DFT results

crystal & space group & functional & real relative permittivity (n² − k²) at 633 nm & dielectric loss factor ε″ at 633 nm wavelength \\
\hline
WCaB$_3$ & #11 & r2SCAN & 2.7 & 19 \\